DFT results

Within r2SCAN, clinopyroxene NaTiSi2O6 is found to have a ρ of 3.38 g/cc, a decomposition energy (negative if stable) of -15 meV/atom and an E_coh of 6.17 eV per atom.
Within HSE06, Sn3Sb2Te3 in Pmn21 is found to have a calculated smallest direct gap of 0.08 eV.
The (2 1 0) surface of B4As3P in #31 was studied in r2SCAN, where its surface energy equals 1.32 J/m².
Within r2SCAN, Sc3NbO (scandium niobium oxide) in #221 is found to have a modulus of rigidity (G) of 51 GPa and an E-modulus of 132 GPa.
The (010) surface of InAlN2 in Pna21 was studied in r2SCAN, where its surface energy equals 1.95 J/m².
Within r2SCAN, the (0001) surface of Mo2Tc2C3 (molybdenum technetium carbide) in #187 is found to have a surface energy of 3.26 J/m².
Zn2Ga2S5 (zinc gallium sulfide) in #4 was studied in r2SCAN, where its magnetization M equals 0.00 μB/atom.
Within HSE06+D3, K5SbSe4 in #36 is found to have a calculated smallest direct gap of 1.94 eV, a calculated E_g^SOC of 1.88 eV, a ρ of 3.21 g/cc and a decomposition energy (negative if stable) of 86 meV/atom.
AgZn2(AsO4)2 in P-1 was studied in r2SCAN, where its formation energy per atom equals -1.30 eV per atom.
Within r2SCAN+rVV10, Ba3Pd2Te (barium palladium telluride) in #59 is found to have a modulus of rigidity (G) of 16 GPa and an E-modulus of 41 GPa.
Na2USiO6 in #2 was studied in r2SCAN, where its calculated smallest direct gap equals 2.24 eV.
La2O2(CN2) in #164 was studied in r2SCAN+rVV10, where its formation energy per atom equals -2.37 eV per atom.
Within HSE06, Ho3Th2Pa3O16 (holmium thorium protactinium oxide) in #229 is found to have a formation energy per atom of -3.91 eV per atom.
CsCuTiSeS2 in #20 was studied in r2SCAN+rVV10, where its area-weighted mean surface energy from the Wulff construction equals 0.28 J/m², its proportion of the equilibrium particle surface occupied by the dominant facet type equals 57 %, its flatness of the equilibrium crystal habit equals 1.24, its elongation ratio of the Wulff shape equals 2.63, its sphericity of the Wulff shape equals 0.76 and its formation energy ΔE_f for a 5 nm crystallite equals -1.195 eV per atom.
intermetallic WIr in #51 was studied in r2SCAN, where its bulk modulus B equals 361 GPa.
Within r2SCAN, ZnBeSe2 (zinc beryllium selenide) in #31 is found to have a ρ of 4.85 g/cc.